compound  system  method  remark  difference in mean electrostatic potential at the atomic sites (upper layer minus lower) [mV]
AcBbA BcCaB configuration of double-layer Al2Se3 (α-In2Se3 structure type, inner cations tetrahedral, outer cations octahedral)  stacking sequence read from the bottom up, capital letters denote anions  HSE06 on r²SCAN+rVV10 geometries  not checked against measurements  4.8